DFT results

compound	symmetry	theory	B0 [GPa]
Hf3PdO	Cmcm	PET-OMat-S (machine-learned potential)	160
K2TeO4	I4/mmm	r²SCAN	78
PbBi2O6	P-31m	PBEsol	84
RuCo3CuAl3	P4mm	MACE-MPA-0 (machine-learned potential)	180
Ta3W3Mo2	Cmm2	MACE-MPA-0 (machine-learned potential)	294
CrNi2Ga	P4/mmm	r²SCAN	164
KYS2	R-3m	CHGNet 0.3.0 (machine-learned potential)	40
BeTiIrAl	F-43m	PBEsol	190